Simulation summary

crystal & case & functional & remark & result \\
\hline
one Cl2 molecule on free-standing monolayer h-BN with a ten-atom hole (two fused rings) whose 8 rim atoms each carry one H & the relaxed defect's two sides differ, and one is called the upper, dissociated & r2SCAN+rVV10 & bonds of the sheet break open; the molecule pulls one of the sheet's atoms from its place; HCl comes free of the sheet; one such state, which may not be the lowest & Bader charge of the molecule's atoms together -1.07 e; minimum Cl(molecule)–B(membrane) separation 1.81 Å; minimum Cl(molecule)–H(membrane) separation 1.29 Å; total spin moment M$_s$ 0.00 μB \\
one O2 molecule on free-standing monolayer 1H-MoS2 with one S vacancy in the upper face & dissociated and chemisorbed & r2SCAN+rVV10 & bonds of the sheet break open; one such state, which may not be the lowest & Bader charge of the molecule's atoms together -2.21 e; minimum O(molecule)–S(membrane) separation 1.56 Å; minimum O(molecule)–Mo(membrane) separation 2.06 Å; largest atomic shift in the 2D host lattice 0.63 Å; total spin moment M$_s$ 0.00 μB \\